DFT results

| Compound | Space group | System | Theory | Calculated E_gap [eV] |
|---|---|---|---|---|
| Na3LiS4 | P-6m2 | - | GW (G0W0 from PBE) | 2.79 |
| AlIn5N6 | P-6m2 | - | r2SCAN+D3(BJ) | 0.00 |
| Ti2NbGe6 | #21 | -3% biaxial strain in the (010) plane, other dimensions held | DFT-r2SCAN | 0.00 |
| Rb2TaNbO6 | Pm | on the lattice of K2TaNbO6 | DFT (LDA) | 1.81 |